DFT results

Within PET-OMat-S (machine-learned potential), monoclinic wolframite-type CuO₄W (+1% equibiaxial strain in (010)) (remark: not the ground state) is found to have an energy relative to the unstrained cell of 1.256 meV/atom and a mean in-plane stress, positive in tension of 1.766 GPa.